DFT (r2SCAN) gives ScRh4Zn3 in R-3m a scandium 3d density of states at the Fermi energy per eV per scandium atom of 0.18, a rhodium 4d density of states at the Fermi energy per eV per rhodium atom of 0.58 and a zinc 3d density of states at the Fermi energy per eV per zinc atom of 0.017. DFT (r2SCAN) gives Bi6AsO12 in R-3 a bismuth 6s density of states at the Fermi energy per eV per bismuth atom of 0.27, a bismuth 6p density of states at the Fermi energy per eV per bismuth atom of 0.095, an arsenic 4s density of states at the Fermi energy per eV per arsenic atom of 0.002, an arsenic 4p density of states at the Fermi energy per eV per arsenic atom of 0.015 and an oxygen 2p density of states at the Fermi energy per eV per oxygen atom of 0.56. DFT (r2SCAN) gives Au2Cu3Mn in Fddd a manganese 3d density of states at the Fermi energy per eV per manganese atom of 0.37, a copper 3d density of states at the Fermi energy per eV per copper atom of 0.092 and a gold 5d density of states at the Fermi energy per eV per gold atom of 0.061. DFT (r2SCAN) gives CrPt3O8 in P63mc a platinum 5d density of states at the Fermi energy per eV per platinum atom of 0.13, a chromium 3d density of states at the Fermi energy per eV per chromium atom of 0.42 and an oxygen 2p density of states at the Fermi energy per eV per oxygen atom of 0.10. DFT (r2SCAN) predicts that SnZn12Mg16 in Cm has a zinc 3d density of states at the Fermi energy per eV per zinc atom of 0.006, a tin 5s density of states at the Fermi energy per eV per tin atom of 0.043 and a tin 5p density of states at the Fermi energy per eV per tin atom of 0.41. DFT (r2SCAN) predicts that PdNbS2 in P63/mmc has a palladium 4d density of states at the Fermi energy per eV per palladium atom of 0.58, a niobium 4d density of states at the Fermi energy per eV per niobium atom of 0.70 and a sulfur 3p density of states at the Fermi energy per eV per sulfur atom of 0.16. DFT (r2SCAN) predicts that Fe2WB4 in Immm has a tungsten 5d density of states at the Fermi energy per eV per tungsten atom of 0.42, an iron 3d density of states at the Fermi energy per eV per iron atom of 0.70 and a boron 2p density of states at the Fermi energy per eV per boron atom of 0.056. DFT (r2SCAN) predicts that AuNi6W in P4/mmm has a tungsten 5d density of states at the Fermi energy per eV per tungsten atom of 0.33, a nickel 3d density of states at the Fermi energy per eV per nickel atom of 0.34 and a gold 5d density of states at the Fermi energy per eV per gold atom of 0.21. DFT (r2SCAN) predicts that Zr3IrAu2Al3 in P-62m has a zirconium 4d density of states at the Fermi energy per eV per zirconium atom of 0.82, an iridium 5d density of states at the Fermi energy per eV per iridium atom of 0.28, a gold 5d density of states at the Fermi energy per eV per gold atom of 0.12 and an aluminum 3p density of states at the Fermi energy per eV per aluminum atom of 0.25. DFT (r2SCAN) predicts that Pt3Pd3Zr2 in Pmmm has a zirconium 4d density of states at the Fermi energy per eV per zirconium atom of 0.30, a palladium 4d density of states at the Fermi energy per eV per palladium atom of 0.045 and a platinum 5d density of states at the Fermi energy per eV per platinum atom of 0.028. DFT (r2SCAN) gives Ga7Ag5Ca in Imm2 a calcium 3d density of states at the Fermi energy per eV per calcium atom of 0.32, a silver 4d density of states at the Fermi energy per eV per silver atom of 0.053, a gallium 4s density of states at the Fermi energy per eV per gallium atom of 0.094 and a gallium 4p density of states at the Fermi energy per eV per gallium atom of 0.27. DFT (r2SCAN) predicts that Au3Mg6Ba in P21/m has a barium 5d density of states at the Fermi energy per eV per barium atom of 0.92 and a gold 5d density of states at the Fermi energy per eV per gold atom of 0.044. DFT (r2SCAN) gives Sn3Ag2Ba3 in Cmcm a barium 5d density of states at the Fermi energy per eV per barium atom of 0.56, a silver 4d density of states at the Fermi energy per eV per silver atom of 0.075, a tin 5s density of states at the Fermi energy per eV per tin atom of 0.014 and a tin 5p density of states at the Fermi energy per eV per tin atom of 1.04. DFT (r2SCAN) predicts that Sn4Pt2Ni in C2/m has a nickel 3d density of states at the Fermi energy per eV per nickel atom of 0.53, a platinum 5d density of states at the Fermi energy per eV per platinum atom of 0.22, a tin 5s density of states at the Fermi energy per eV per tin atom of 0.069 and a tin 5p density of states at the Fermi energy per eV per tin atom of 0.40. DFT (r2SCAN) gives V8Nb3Sb in P3m1 a niobium 4d density of states at the Fermi energy per eV per niobium atom of 0.66, a vanadium 3d density of states at the Fermi energy per eV per vanadium atom of 1.08, an antimony 5s density of states at the Fermi energy per eV per antimony atom of 0.037 and an antimony 5p density of states at the Fermi energy per eV per antimony atom of 0.14. DFT (r2SCAN) gives Ir3Rh2La2B4 in Fmmm a lanthanum 5d density of states at the Fermi energy per eV per lanthanum atom of 0.58, a lanthanum 4f density of states at the Fermi energy per eV per lanthanum atom of 0.11, a rhodium 4d density of states at the Fermi energy per eV per rhodium atom of 0.28, an iridium 5d density of states at the Fermi energy per eV per iridium atom of 0.26 and a boron 2p density of states at the Fermi energy per eV per boron atom of 0.15.